{"compound": "Li2BeSiS4", "space_group": "I-4, tetragonal", "method": "r2SCAN shifted to the HSE06 gap", "static refractive index n(0)": 2.12, "optical permittivity ε_opt": 4.48, "refractive index at 589 nm": 2.18, "zero-frequency electronic birefringence Δn(0)": 0.008, "birefringence Δn at 589 nm": 0.012, "Abbe number": 26}
{"compound": "CuNpBr6", "space_group": "C2, monoclinic", "method": "r2SCAN+rVV10", "theoretical smallest direct gap [eV]": 0.36, "theoretical E_gap with SO coupling [eV]": 0.22}